First-principles data

α-cristobalite SiO2(101) surface with 4.9 single silanol groups per nm², band of the Si-O stretch of OH bonded to Si (2 modes per cell) at the reacting site before the step Hf-O-H* + GaMe3 → Hf-O-GaMe2* + CH4 (earlier: HfCl4 binds at O-H and loses Cl as HCl, then H2O replaces the grafted group's Cl with OH, releasing HCl (three times)), cell area 1.6 nm² by r²SCAN+rVV10 (remark: such values missed their lab check in r2SCAN+rVV10) → harmonic vibrational frequency of the band's lowest mode 934 cm⁻¹, highest harmonic normal-mode frequency within the band 960 cm⁻¹